CuSe2 in P63/mmc was studied in hybrid DFT (HSE06), where its D(E) averaged from about 0.2 eV below to about 0.2 eV above EF equals 0.352 states/eV per atom.
triclinic PbSnCd2Ge2P2As2 in No. 1 (+1.6% biaxial strain in (100), no Poisson relaxation) was studied in MACE-MPA-0 (machine-learned potential), where its minimum optical phonon frequency ω_min at the Γ point (imaginary modes negative) equals 30.21 cm-1.